HSE06-D3(BJ)//r²SCAN+rVV10 gives the reaction Hf(OCH3)3* + F* + Si(CH3)3(OCH3)(g) → Hf(OCH3)4* + SiF(CH3)3(g) at a top Hf atom (originally bonded to 6 F; already out on the surface, 6.3 Å from its lattice site) on fluorinated monoclinic HfO2(-111), with 18.3 F per nm² (in a rebuilt form of the surface, 1.31 nm² cell) (remark: not checked against measurements; includes a rearrangement of the surface; the surface has many rebuilt forms, and lower ones may exist; the surface is metastable, as it has a lower form) a reaction energy of the ligand's uptake of -0.32 eV.